Calculated properties

Crystal & Space group & Case & Method & Remark & Result & lab value \\
\hline
Ag2TaNbO6 & R-3 & - & PBE & - & calculated band gap 1.46 eV & - \\
AsBiSr$_3$ & No. 221 & at 4.5 gigapascals & r²SCAN+SOC & - & volume 35.7 Å³/atom & - \\
Ni$_2$RuSi$_6$ & No. 164 & - & r²SCAN & - & density 5.261 g/cm³; mean distance to the nearest neighbour 2.345 Å; lattice constant a 3.842 Å; lattice constant c 9.556 Å; mean distance from the Ni site to its 8 nearest neighbours 2.345 Å & - \\
NaS & P63/mmc & - & SevenNet-l3i5 (machine-learned potential) & - & energy of formation -0.31 eV/atom & Na2S2 (P-62m): formation enthalpy = -94.9 kcal/mol (298 K) \\
Pt$_2$S$_2$SeTe & No. 156 & - & PBE & doubtful: it includes the strain energy of another functional's geometry & energy of formation 0.08 eV/atom & - \\
Ge$_3$Ni$_2$ & No. 164 & - & PET-OMat-S (machine-learned potential) & - & lowest optical phonon at the zone centre (negative if imaginary) 78.13 cm⁻¹ & - \\
MoO$_4$S & No. 65 & - & PBEsol & - & density of states within about 0.2 eV of the Fermi level 0.415 states/eV per atom & - \\
tin(IV) selenide & - & nanosheet, isotropic in-plane strain of +6% & PET-OMAD-S (machine-learned potential) & without LO-TO splitting & top optical phonon 227 cm-1 & - \\
Hg$_2$STe & No. 115 & - & Stillinger-Weber (force field) & - & volume 29.1 Å³/atom & - \\
Cd$_2$SSe & No. 115 & - & PBE+rVV10L & - & mean electron mass 0.08 m_e & - \\
cubic barium titanium oxide & No. 221 & under biaxial strain of -4.5% in the (001) plane, other dimensions fixed & r²SCAN & - & calculated band gap 2.25 eV & unstrained BaTiO3 (Pm-3m): band gap = 3.41 eV (thermal gap from high-temperature equilibrium conductivity (above 600 C), conductivity minimum vs PO2) \\
Ga5AlP6 & P3m1 & +1% uniaxial strain along [1-100] & GLLB-SC & - & mean electron mass 0.19 m_e & - \\
MgRuSb$_2$ & No. 160 & - & PW91 & doubtful: it includes the strain energy of another functional's geometry & energy of formation 0.24 eV/atom & - \\
AsNi$_3$Sr & No. 129 & - & PBE & - & energy of formation -0.32 eV/atom & - \\
AgMnO2 & Cmcm & +3% biaxial strain in the (001) plane & PBEsol & - & volume 12.7 Å³/atom & - \\
As$_2$Ga$_3$N$_5$ & No. 119 & - & r²SCAN & - & volume 13.0 Å³/atom & - \\
GeMn$_3$ & No. 194 & - & PET-OMat-S (machine-learned potential) & - & energy of formation -0.10 eV/atom & - \\
GeSi$_3$Ti$_3$Zr & No. 6 & - & PET-OMat-S (machine-learned potential) & - & volume 16.0 Å³/atom & - \\
Cr2Nb2C3Si & P3m1 & -1% biaxial strain in the (0001) plane & PET-OMat-S (machine-learned potential) & - & volume 11.2 Å³/atom & - \\
LaNi3 & R-3m & -1% uniaxial strain along [1-100] & PBEsol & - & lattice constant a 4.935 Å; lattice constant c 24.70 Å; density 8.969 g/cm³; mean distance to the nearest neighbour 2.549 Å; shortest distance from Ni to its first shell of neighbours 2.431 Å; longest distance from Ni to its first shell of neighbours 2.560 Å & unstrained LaNi3 (R-3m): a = 5.084, c = 25.106 Å \\
wurtzite cadmium(II) sulfide & - & - & TPSS & doubtful: it includes the strain energy of another functional's geometry & energy relative to the zinc blende structure -3.74 meV/atom & - \\
AsGa$_2$Sb & No. 115 & at 1 gigapascals & PBE & - & lattice constant a 5.282 Å; lattice constant c 3.075 Å; density 6.504 g/cm³; mean distance to the nearest neighbour 2.727 Å; shortest distance from Sb to its first shell of neighbours 2.829 Å; longest distance from Sb to its first shell of neighbours 3.351 Å & - \\
GeSi$_7$ & No. 25 & - & PET-OMat-S (machine-learned potential) & - & volume 20.8 Å³/atom & - \\
B$_7$N$_8$Sc & No. 8 & ε = +3% along [010], all other strain components zero & PBE+D3(BJ) & doubtful & hole mass (harmonic mean over directions) 1.982 m_e & - \\